Simulation summary

## CoLiKS2 (P21/c)
r2SCAN results
density: 2.78 g/cm³
energy above competing phases: -34 meV/atom
cohesive energy: 3.74 eV/atom

## Nb2TaIn2S6 (R32)
r2SCAN+rVV10 results
density: 5.52 g/cm³
energy above competing phases: 11 meV/atom
cohesive energy: 5.25 eV/atom
states at Fermi level: 0.26 per eV per atom

## Re2KN5 (P31m), spin-paired calculation
r2SCAN+rVV10 results
density: 5.95 g/cm³
cohesive energy: 5.18 eV/atom

## Mn5Li3N4 (Cm)
r2SCAN results
density: 4.29 g/cm³
energy above competing phases: 92 meV/atom
cohesive energy: 3.81 eV/atom
states at Fermi level: 0.12 per eV per atom

## InAgF4 (I41/a)
r2SCAN results
density: 6.10 g/cm³
energy above competing phases: 65 meV/atom
cohesive energy: 3.65 eV/atom

## CsOsP2O8 (P-3)
r2SCAN results
density: 4.52 g/cm³
energy above competing phases: -6 meV/atom
cohesive energy: 5.21 eV/atom

## PbCaLi2 (Fm-3m)
r2SCAN results
density: 5.07 g/cm³
energy above competing phases: -29 meV/atom
cohesive energy: 2.54 eV/atom
states at Fermi level: 0.02 per eV per atom

## CsF3 (P4/mmm)
r2SCAN+rVV10 results
density: 3.29 g/cm³
cohesive energy: 2.40 eV/atom